| formula | case | functional | remark | binding energy (positive if bound) relative to 4 free H atoms (Fermi level at the CBM of 4H-SiC) [eV] |
|---|---|---|---|---|
| a Si vacancy with added 4 H near the interface of SiO2 on the polar faces of 4H-SiC | 0.7 Å into the 4H-SiC from interface 1, the Si face, (0001), of 4H-SiC against SiO2 | r²SCAN | one site in one model; not checked against measurements | 13.67 |